First-principles data

At the r2SCAN level, Mg₂Ni (Fddd, orthorhombic) shows a width of hyperbolic range of 0.00 eV and a mean interband ε2 from 800 to 2500 nm of 29.